First-principles data

When InBN2 (R3m, No. 160) is calculated with DFT-LDA, the formation energy is -0.4 eV/atom.